Calculated properties

Task: estimate the r2SCAN result for perovskite NaCoF3 (100) (5.6 Å film) (remark: not the ground state).
Answer: maximum site-projected spin moment 2.614 μ_B